Computed values

According to WC, tetragonal CaHfN₂ in #141 has a computed band gap of 0.00 eV.
According to HSEsol, cubic PtRh₇ in #225 has a computed band gap of 0.00 eV.
According to TASK, rhombohedral ordered PbSe₀.₈Te₀.₂ in #166 (-1% biaxial strain in the (0001) plane) has a computed band gap of 1.28 eV.
According to HSE06 hybrid DFT, tetragonal BrCsLi₂Te in #107 has a computed band gap of 3.50 eV.